First-principles data

Within HSE, W_Zr in m-zirconium(IV) oxide (charge +1, spin 1/2, about C1 symmetry, nucleus: W with 7 O at 1.91 to 2.24 Å, part of the defect and with the most spin) (remark: transition-metal guests' couplings missed their lab check; much of the isotropic part may be the PAW potential's error; the PAW potential made test molecules' isotropic parts too large; the orbital term is left out, and may be large; the isotropic part lacks core polarization; in a test radical the isotropic part was over 25% off the all-electron value) is found to have a principal ¹⁸³W hyperfine value (smallest in size) of -99.5 MHz, a principal ¹⁸³W hyperfine value (middle in size) of -186 MHz and a principal ¹⁸³W hyperfine value (largest in size) of -229 MHz.